Q: What does HSE06 give for Pb3Te2Br2 (C2/m) (under biaxial strain of -0.75% in the (001) plane)?
A: The computed minimum direct band gap is 1.641 eV and the median optical transition energy is 3.543 eV.

Q: What does HSE12s give for PtAgIr6 (P4/mmm)?
A: The c33 is 483.4 GPa, the c44 is 156.0 GPa, the Poisson's ratio (Hill) is 0.313, the aggregate compressional wave velocity VP is 4.957 km s⁻¹, the transverse acoustic velocity vT in polycrystalline form is 2.588 km s⁻¹ and the ΘD (elastic) is 354.6 K.

Task: estimate the GGA-PBEsol result for HfZrO4 (Cmmm) (remark: doubtful).
Answer: electron effective mass m* 0.84 m_e

Task: estimate the PET-MAD-S 1.6 (machine-learned potential) result for MgCd2ZnS4 (P-42m).
Answer: compression modulus 64 GPa

Q: What does HSE06 give for K4Na2SbBi (P-6m2) (-3.6% uniaxial strain along [1-100])?
A: The lattice parameter a is 5.536 Å, the c is 11.22 Å, the crystallographic density Dx is 2.909 g/cm3, the mean distance to the closest neighbouring atom is 3.401 Å, the distance from sodium to the closest atom in its first coordination shell is 3.151 Å and the d_max from Na to its first coordination shell is 3.274 Å.

Q: What does HSE06 give for RhNiCu2Al4 (Imma) (remark: doubtful: it includes the strain energy of another functional's geometry)?
A: The ΔE relative to the Amm2 configuration is 0.162 meV/atom.

Task: estimate the B3PW91 result for GaAl3P3As (Pm).
Answer: computed minimum direct band gap 2.582 eV

Q: What does HSE06 give for CaSiP2O8 (C2/c)?
A: The computed band gap is 7.69 eV.

Task: estimate the r²SCAN result for Ba3Sr3Pb2SbGe3 (C2) (-1% biaxial strain in the (010) plane).
Answer: atomic volume 34.4 A^3/atom

Q: What does GGA-PBEsol give for Cu2ZnSnSe2Te2 (C2)?
A: The near-Fermi-level density of states (DOS, window half-width ≈ 0.2 eV) is 0.082 states/eV per atom.

Q: What does HSE06 give for Ba3Mg2Cu2Bi4 (P-3m1) (under biaxial strain of -2% in the (0001) plane)?
A: The computed minimum direct band gap is 0.532 eV.

Task: estimate the r²SCAN result for Cs2AlGaC4O12 (P-1) (-1% uniaxial strain along [100]).
Answer: lattice parameter a 4.706 Å, b-axis length 7.393 Å, c 8.253 Å, crystallographic density Dx 3.745 g/cm3, mean distance to the closest neighbouring atom 1.522 Å and distance from cesium to the closest atom in its first coordination shell 2.989 Å

Q: What does GGA-PBEsol give for In5GaP3Sb3 (P3m1) (uniaxial strain ∥ [0001]: +1.2%)?
A: The atomic volume is 29.0 A^3/atom.

Task: estimate the HSE12s result for UCuP2 (I4/mmm).
Answer: near-Fermi-level density of states (DOS, window half-width ≈ 0.2 eV) 0.231 states/eV per atom, spin polarisation of the electronic states near the Fermi level 35.51 % and highest spin magnetic moment among all atomic sites 1.828 μB

Q: What does SevenNet-0+D3(BJ) (machine-learned potential) give for W2MoSe4Te2 (P3m1) (+1.5% biaxial strain in the (0001) plane, other dimensions held)?
A: The total energy per atom referenced to zero strain is 6.415 meV/atom and the ⟨σ∥⟩ (tension positive) is 3.023 GPa.

Q: What does vdW-DF give for HfSn2SSe5 (P3m1) ([1-100] axis strained by +1.5%, remaining dimensions unchanged)?
A: The orientationally averaged effective hole mass (harmonic average) is 0.644 m_e.

Task: estimate the GGA-PBEsol result for AuNi2VS4 (P-42m).
Answer: formation energy -0.54 eV atom⁻¹

Q: What does TASK give for NiCo2HfO6 (R3) (under biaxial strain of +2.4% in the (0001) plane)?
A: The total magnetic moment per atom is 0.59 μ_B/atom.

Q: What does LDA give for alpha-oxygen (O) (under biaxial strain of -4.5% in the (100) plane)?
A: The highest spin magnetic moment among all atomic sites is 0.805 μB, the total energy per atom referenced to zero strain is 2.912 meV/atom and the ⟨σ∥⟩ (tension positive) is -0.836 GPa.

Task: estimate the TM result for TiAu2 (I4/mmm) (strained +3.6% in shear between [100] and [001]).
Answer: total magnetic moment per atom 0.13 μ_B/atom

Q: What does GGA-PBEsol give for Ca2SF2 (P-3m1) (remark: doubtful)?
A: The orientationally averaged effective hole mass (harmonic average) is 1.139 m_e.

Task: estimate the GGA-PBEsol result for Magnéli phase W10O29 (strained +1.2% in shear between [001] and [010]).
Answer: near-Fermi-level density of states (DOS, window half-width ≈ 0.4 eV) 0.117 states/eV per atom and shearing stress 0.735 GPa

Task: estimate the GGA-PBEsol result for CsKBi3 (Fmmm).
Answer: atomic volume 42.8 A^3/atom

Task: estimate the r²SCAN result for CdZnO2 (I41/amd).
Answer: atomic volume 11.6 A^3/atom